Computed values

Compound	Symmetry	Case	experimental value	Functional	Remark	Result
cesium beryllium fluoride (CsBeF₃)	No. 19	(100) surface, t_film = 9.6 Å	-	PBEsol	-	E_vac − E_CBM 0.83 eV
cesium rubidium palladium hydride (CsRbPdH₄)	No. 119	-	-	PBEsol	-	average volume per atom 22.3 A^3/atom
Y₃CuSiSe₇	No. 173	neutral Seᵢ, vs. pure elements, 24 atoms/cell	-	r2SCAN	-	formation energy E_f 2.11 eV
Rb₂SbF₅	No. 63	(001) surface, t_film = 6.8 Å	-	HSE06	-	ionization potential (IP) 5.99 eV
GeSiCSn	No. 8	Al_{Ge} (site 1 of 3), 1 of 6 replaced	-	mBEEF	doubtful: it includes the strain energy of another functional's geometry	substitutional energy 0.76 eV
TiMoN2	P-3m1	(10-10) surface, 9.8 Å film	-	PBEsol	-	density of states within about 0.2 eV of the Fermi energy 0.468 states/eV per atom
WMo4S10	Cm	sheet, 1 layer	Mo0.8W0.2S2 (alloy, P63/mmc): optical gap = 1.82 eV (monolayer, PL emission energy, photoluminescence)	rVV10	-	calculated Eg^dir 1.638 eV
niobium sulfide (Nb₃S₄)	No. 176	N_{S} (6-fold site), 1 of 16 replaced	-	r2SCAN	-	unit-cell edge length a 9.568 angstrom; cell length c 3.346 angstrom; mean distance between the dopant and its 6 nearest neighbours 2.373 angstrom; per-atom volume change ΔV/V0 -2.751 %
TaCo₂Al₅ intermetallic	No. 139	-	-	r²SCAN+rVV10	-	ΔHf -0.43 eV per atom
AgBiSF2	Cmcm	(100) surface, 5.7 Å film	-	HSE06	-	calculated Eg 3.65 eV
cesium calcium manganese fluoride (Cs₂CaMnF₆)	No. 225	neutral V_{F}, vs. pure elements, 30 atoms/cell	-	r2SCAN	-	formation energy E_f 6.50 eV
Ca₄Ga₂Al intermetallic	No. 166	(0001) surface, t_film = 16.7 Å	-	PET-MAD-S 1.6 (machine-learned potential)	-	E_surf 0.52 J/m²
Lu2Ti2O7	C2/m	La substituting for Lu, 1 in 6	-	HSE06	-	calculated largest energy gap near the Fermi level 5.603 eV; calculated gap between the highest occupied and lowest unoccupied levels 5.603 eV
VIr₂Co intermetallic	No. 123	Nb_{V}, 1 of 8 replaced	-	MS1	-	density of states within about 0.4 eV of the Fermi energy 0.551 states/eV per atom
AlSiP₃	No. 62	(001) surface, t_film = 12.1 Å	-	LDA	-	ionization potential (IP) 5.28 eV
Ta₂Pt₃S₂Se₈	No. 12	-	-	rev-vdW-DF2	-	average volume per atom 21.2 A^3/atom